Relaxed structures from a DFT study of one Sr atom on free-standing monolayer 1H-NbS2 with two S vacancies, one in each face and as close as they can be

They can include metastable forms and reference structures, such as a clean host or a free molecule. Learned potentials proposed many of the starting structures, and made any amorphous part.

A slab (Nb16S30Sr), relaxed in rev-vdW-DF2:
47
Lattice="13.3287 0 0 -6.6643 11.543 0 0 0 17" pbc="T T F"
S 10.001 0.017 6.297
S -1.662 2.89 6.303
S 5.033 8.664 6.326
S 8.324 8.666 6.327
S 3.3 0.03 6.354
S 6.666 0.023 6.387
S 1.68 2.847 6.357
S 5.002 2.895 6.425
S 8.33 2.909 6.424
S 0.014 5.775 6.382
S 3.358 5.765 6.397
S 6.675 5.777 6.433
S 9.991 5.765 6.409
S -1.656 8.66 6.375
S 1.674 8.658 6.366
Nb 11.683 0.969 7.728
Nb 1.616 0.928 7.838
Nb 6.689 9.673 7.766
Nb 8.345 0.962 7.939
Nb 0.017 3.825 7.911
Nb -1.659 6.731 7.95
Nb 1.687 6.744 7.946
Nb -3.336 9.636 7.908
Nb 0.016 9.629 7.937
Nb 3.358 9.63 7.887
Nb 5.024 0.961 7.958
Nb 10.027 3.834 7.96
Nb 3.338 3.871 7.968
Nb 6.665 3.851 8.004
Nb 4.993 6.745 7.961
Nb 8.35 6.744 7.965
S 3.201 0.017 9.468
S 6.683 0.009 9.516
S 10.127 0.017 9.453
S -1.57 2.725 9.468
S 1.61 2.759 9.479
S 4.974 2.871 9.536
S 8.366 2.876 9.524
S 0.017 5.741 9.5
S -3.319 5.768 9.526
S 3.344 5.781 9.533
S 6.675 5.815 9.532
S -1.679 8.684 9.499
S 1.71 8.685 9.494
S -5.082 8.813 9.464
S 5.086 8.793 9.473
Sr 6.105 11.34 10.703

A slab (Nb16S30Sr), relaxed in rev-vdW-DF2:
47
Lattice="13.3287 0 0 -6.6643 11.543 0 0 0 17" pbc="T T F"
S 3.263 0.033 6.05
S 6.666 0.012 6.024
S 1.659 2.815 6.033
S 4.966 2.87 6.024
S -0.004 5.776 6.037
S 3.329 5.781 5.982
S 6.666 5.817 6.025
S 9.991 5.774 6.025
S 1.667 8.669 6.039
S 5.062 8.709 6.036
S 10.063 0.043 6.073
S 11.663 2.816 6.072
S 8.331 2.891 6.086
S -1.672 8.667 6.064
S 8.272 8.71 6.052
Nb 8.29 0.94 7.602
Nb 11.71 0.941 7.596
Nb 1.629 0.95 7.592
Nb 5.036 0.965 7.6
Nb 0.022 3.843 7.578
Nb 3.338 3.914 7.574
Nb 6.602 3.89 7.563
Nb 10 3.903 7.601
Nb -1.685 6.707 7.607
Nb 1.695 6.723 7.585
Nb 4.949 6.705 7.577
Nb 8.352 6.709 7.602
Nb -3.353 9.637 7.607
Nb 3.353 9.612 7.582
Nb 0.018 9.658 7.608
Nb 6.661 9.666 7.596
S 1.666 2.824 9.136
S 4.963 2.896 9.14
S 8.252 2.937 9.134
S 6.643 5.805 9.142
S 5.057 8.697 9.141
S 3.257 0.043 9.152
S 6.659 0.011 9.209
S -1.588 2.847 9.173
S 0.018 5.771 9.154
S 3.332 5.777 9.181
S 9.991 5.779 9.208
S -1.67 8.665 9.158
S 1.68 8.651 9.156
S 8.262 8.71 9.155
S 3.41 11.505 9.175
Sr 9.915 1.98 11.018

A slab (Nb16S30Sr), relaxed in rev-vdW-DF2:
47
Lattice="13.3287 0 0 -6.6643 11.543 0 0 0 17" pbc="T T F"
S 1.68 2.848 6.32
S 11.647 2.873 6.296
S 5.041 8.665 6.348
S 8.291 8.67 6.348
S -3.344 11.541 6.324
S 3.331 11.537 6.301
S 6.667 0.007 6.387
S 4.998 2.871 6.426
S 8.312 2.872 6.407
S 3.354 5.749 6.384
S 0.002 5.768 6.358
S 6.658 5.764 6.417
S 9.978 5.759 6.365
S -1.66 8.646 6.362
S 1.666 8.643 6.374
Nb 11.688 0.929 7.715
Nb 1.624 0.909 7.762
Nb 6.67 9.681 7.83
Nb 8.341 0.944 7.948
Nb 0.009 3.818 7.874
Nb 9.99 3.849 7.925
Nb -1.677 6.715 7.924
Nb 1.676 6.707 7.934
Nb 8.353 6.705 7.948
Nb -3.341 9.609 7.899
Nb 0.001 9.622 7.937
Nb 3.362 9.612 7.899
Nb 5.01 0.932 7.956
Nb 3.319 3.849 7.952
Nb 6.67 3.84 7.993
Nb 4.977 6.716 7.958
S 11.712 2.763 9.431
S 10.188 0 9.45
S 1.59 2.737 9.465
S 4.966 2.853 9.519
S 8.361 2.856 9.516
S -0.004 5.723 9.477
S 3.331 5.756 9.526
S 6.665 5.8 9.522
S 10.001 5.75 9.513
S -1.69 8.653 9.49
S 1.697 8.657 9.486
S 5.082 8.77 9.47
S 8.252 8.758 9.457
S -3.507 11.537 9.454
S 0.012 11.531 9.524
Sr -0.125 0.591 10.704

A slab (Nb16S30Sr), relaxed in rev-vdW-DF2:
47
Lattice="13.3287 0 0 -6.6643 11.543 0 0 0 17" pbc="T T F"
Sr 6.604 11.02 6.464
S -3.173 5.65 7.016
S 6.623 5.665 7.016
S 5.034 2.821 7.208
S 8.36 2.822 7.19
S 0.081 5.64 7.177
S 3.323 5.695 7.161
S 1.754 8.65 7.246
S -5.03 8.725 7.222
S -1.649 8.651 7.169
S -1.53 2.684 7.302
S 1.632 2.721 7.29
S -3.44 11.503 7.269
S 0.031 11.533 7.255
S 3.52 11.505 7.349
S 5.15 8.696 7.425
Nb 8.384 6.578 8.405
Nb 10.027 3.801 8.709
Nb 6.692 3.864 8.721
Nb 4.997 6.601 8.704
Nb -1.588 6.653 8.668
Nb 5.005 0.961 8.811
Nb 8.373 0.971 8.82
Nb 3.383 3.785 8.763
Nb 1.675 6.677 8.754
Nb -3.254 9.542 8.777
Nb 0.023 9.58 8.786
Nb 0.04 3.823 8.86
Nb 3.318 9.571 8.91
Nb 1.912 1.096 9.07
Nb 11.485 1.116 9.152
Nb 6.853 8.72 9.314
S 6.704 11.169 9.385
S -3.358 5.82 10.146
S 5.075 2.901 10.328
S 8.338 2.943 10.304
S 3.382 5.713 10.294
S 0.006 5.777 10.342
S 6.845 6.073 10.25
S -1.682 8.561 10.306
S 0.018 11.522 10.335
S 1.63 8.583 10.367
S -1.698 3.03 10.51
S 1.742 2.954 10.509
S 4.817 8.493 10.531
S -3.242 11.354 10.456
S 3.263 11.482 10.536

A slab (Nb16S30Sr), relaxed in rev-vdW-DF2:
47
Lattice="13.3287 0 0 -6.6643 11.543 0 0 0 17" pbc="T T F"
S 8.19 2.946 5.934
S 9.887 5.921 5.939
S 9.988 -0.001 6.001
S 6.594 0.061 6.017
S -0.055 5.865 6.028
S 6.536 5.885 6.019
S 3.168 0.096 6.116
S 1.602 2.899 6.071
S 4.888 2.977 6.058
S 3.253 5.863 6.055
S -1.767 8.748 6.073
S 1.597 8.724 6.117
S 4.946 8.775 6.112
S 8.176 8.817 6.136
S 11.591 2.912 6.552
Nb 9.7 4.057 7.46
Nb 11.576 0.767 7.597
Nb 4.964 1.031 7.584
Nb 8.258 1.048 7.552
Nb 0.086 4.025 7.606
Nb 3.233 3.973 7.63
Nb 6.599 3.96 7.564
Nb -1.773 6.797 7.592
Nb 4.897 6.811 7.631
Nb 8.224 6.75 7.578
Nb -0.092 9.726 7.632
Nb 1.563 1.042 7.69
Nb 1.606 6.771 7.656
Nb -3.402 9.7 7.651
Nb 3.271 9.686 7.685
Nb 6.526 9.748 7.699
S 4.937 2.97 9.139
S 8.286 2.956 9.113
S 9.917 5.8 9.149
S 3.32 0.135 9.223
S 6.626 0.117 9.174
S 9.919 0.149 9.195
S 1.577 2.956 9.241
S -0.123 5.835 9.204
S 3.269 5.846 9.231
S 6.581 5.837 9.173
S 8.234 8.649 9.197
S -1.749 8.708 9.201
S 1.562 8.727 9.2
S 13.184 0.157 9.301
S 4.92 8.724 9.253
Sr -5.042 10.605 11.066

A slab (Nb16S30Sr), relaxed in rev-vdW-DF2:
47
Lattice="13.3287 0 0 -6.6643 11.543 0 0 0 17" pbc="T T F"
Sr 12.829 0.193 6.456
S 8.213 2.894 7.017
S -3.37 5.968 7.021
S 6.586 0.025 7.166
S 11.698 2.817 7.215
S 4.952 2.942 7.208
S -0.003 5.779 7.18
S 6.613 5.82 7.194
S -1.744 8.79 7.189
S 3.172 0.05 7.296
S 1.567 2.807 7.278
S 3.332 5.8 7.262
S 1.697 8.734 7.253
S 5.049 8.842 7.349
S -5.11 8.872 7.299
S 10.097 0.112 7.423
Nb 9.884 3.971 8.404
Nb 8.209 1.022 8.707
Nb 6.686 3.854 8.72
Nb -1.702 6.835 8.673
Nb 8.286 6.79 8.713
Nb 4.966 1.035 8.768
Nb -0.046 3.938 8.789
Nb 3.326 3.854 8.813
Nb 1.633 6.777 8.795
Nb 5.019 6.78 8.822
Nb -0.05 9.656 8.764
Nb 3.272 9.638 8.916
Nb -3.348 9.665 8.867
Nb 1.889 1.095 9.07
Nb 6.708 9.38 9.154
Nb 10.981 1.58 9.309
S 13.013 0.211 9.374
S 10.016 5.719 10.144
S 8.667 2.894 10.246
S 6.632 0.073 10.301
S 5.042 2.943 10.333
S 6.707 5.741 10.301
S -0.099 5.798 10.31
S 3.319 5.796 10.335
S -1.666 8.657 10.346
S 1.581 8.663 10.377
S 3.424 0.031 10.51
S 1.552 3.05 10.458
S -4.894 8.552 10.52
S 4.903 8.632 10.544
S 3.102 11.476 10.534

A slab (Nb16S30Sr), relaxed in rev-vdW-DF2:
47
Lattice="13.3287 0 0 -6.6643 11.543 0 0 0 17" pbc="T T F"
S 6.656 5.645 5.939
S 10.077 5.625 5.941
S 8.372 2.739 6.019
S 3.357 5.702 6.017
S -1.604 8.582 6.019
S 4.993 8.675 6.002
S 1.674 2.719 6.114
S 11.73 2.691 6.131
S 5.035 2.765 6.057
S 0.035 5.661 6.073
S 1.692 8.588 6.115
S -3.347 11.502 6.064
S 0.048 11.451 6.052
S 3.413 11.46 6.115
S 8.315 8.61 6.565
Nb 8.378 6.397 7.469
Nb 5.056 0.833 7.627
Nb 8.352 0.859 7.631
Nb 0.035 3.77 7.646
Nb 3.388 3.803 7.579
Nb 6.739 3.759 7.565
Nb 9.965 3.769 7.576
Nb -1.657 6.631 7.592
Nb 1.721 6.632 7.629
Nb 5.04 6.649 7.554
Nb -3.119 9.618 7.598
Nb 6.447 9.659 7.604
Nb 11.714 0.8 7.696
Nb 1.683 0.853 7.679
Nb 0.006 9.579 7.653
Nb 3.359 9.552 7.685
S 5.049 2.809 9.135
S 6.709 5.721 9.116
S 1.783 2.825 9.21
S 8.353 2.802 9.172
S 11.612 2.825 9.193
S 0.012 5.694 9.196
S 3.418 5.698 9.17
S 9.993 5.704 9.153
S -1.665 8.541 9.204
S 5.086 8.532 9.198
S 1.676 8.554 9.2
S -3.315 11.449 9.232
S 0.038 11.471 9.23
S 3.358 11.464 9.25
S 6.734 11.36 9.3
Sr 0.008 1.9 11.061

A slab (Nb16S30Sr), relaxed in rev-vdW-DF2:
47
Lattice="13.3287 0 0 -6.6643 11.543 0 0 0 17" pbc="T T F"
Sr 12.872 0.284 6.225
S 6.666 5.672 7.227
S 5.022 2.774 7.336
S 8.406 2.764 7.317
S -3.232 5.614 7.257
S 3.388 5.713 7.305
S -1.615 8.591 7.327
S 1.597 2.644 7.393
S 0.042 5.65 7.36
S 1.751 8.618 7.396
S 5.122 8.79 7.384
S -3.43 11.478 7.413
S 0.069 11.468 7.35
S 11.748 2.678 7.478
S 3.497 11.491 7.455
S 8.292 8.672 8.03
Nb 6.755 3.771 8.837
Nb 8.407 6.403 8.764
Nb 5.056 6.694 8.846
Nb 5.041 0.83 8.902
Nb 8.363 0.896 8.935
Nb 9.99 3.748 8.934
Nb 3.338 3.78 8.859
Nb -1.619 6.647 8.898
Nb 1.72 6.646 8.9
Nb 0.029 9.568 8.939
Nb 0.057 3.777 8.998
Nb -3.058 9.619 8.983
Nb 3.392 9.566 9.013
Nb 1.682 0.879 9.131
Nb 11.677 0.86 9.243
Nb 6.497 9.72 9.203
S 5.04 2.822 10.386
S 3.425 5.693 10.421
S 6.705 5.72 10.393
S 1.75 2.841 10.546
S 8.342 2.82 10.481
S 0.046 5.734 10.492
S 10.011 5.735 10.456
S -1.59 8.54 10.538
S 1.691 8.559 10.486
S 0.04 11.483 10.489
S -1.648 2.896 10.583
S 5.022 8.515 10.591
S -3.264 11.461 10.587
S 3.281 11.457 10.615
S -6.603 11.507 10.776
